Calculated properties

HfCuAl [Imma] was studied in r2SCAN, where its N(E<sub>F</sub>) divided by the mean N(E) on the fuller side equals 0.85 and its average density of states on the fuller side equals 0.65 per eV per atom.
Within r2SCAN, LuPb3 [Pm-3m] is found to have a N(E<sub>F</sub>) divided by the mean N(E) on the fuller side of 1.07 and an average density of states on the fuller side of 0.59 per eV per atom.
cubic Laves phase HfW<sub>2</sub> was studied in r2SCAN, where its N(E<sub>F</sub>) divided by the mean N(E) on the fuller side equals 0.32 and its average density of states on the fuller side equals 1.12 per eV per atom.
LuPd<sub>2</sub>Sn [Fm-3m] was studied in r2SCAN, where its N(E<sub>F</sub>) divided by the mean N(E) on the fuller side equals 0.74 and its average density of states on the fuller side equals 0.54 per eV per atom.
W<sub>4</sub>ReSi<sub>3</sub> [I4/mcm] was studied in r2SCAN, where its N(E<sub>F</sub>) divided by the mean N(E) on the fuller side equals 0.98 and its average density of states on the fuller side equals 0.65 per eV per atom.
Within r2SCAN, CaPb<sub>3</sub> [Pm-3m] is found to have a N(E<sub>F</sub>) divided by the mean N(E) on the fuller side of 0.47 and an average density of states on the fuller side of 0.55 per eV per atom.
Within r2SCAN, LiPb<sub>3</sub> [Pm-3m] is found to have a N(E<sub>F</sub>) divided by the mean N(E) on the fuller side of 1.32 and an average density of states on the fuller side of 0.44 per eV per atom.
Within r2SCAN, YMgAl [P-62m] is found to have a N(E<sub>F</sub>) divided by the mean N(E) on the fuller side of 0.23 and an average density of states on the fuller side of 0.68 per eV per atom.
Nb<sub>2</sub>OsAl<sub>3</sub> [P6<sub>3</sub>/mmc] was studied in r2SCAN, where its N(E<sub>F</sub>) divided by the mean N(E) on the fuller side equals 0.72 and its average density of states on the fuller side equals 0.77 per eV per atom.
Lu2PdAl [Fm-3m] was studied in r2SCAN, where its N(E<sub>F</sub>) divided by the mean N(E) on the fuller side equals 0.81 and its average density of states on the fuller side equals 0.69 per eV per atom.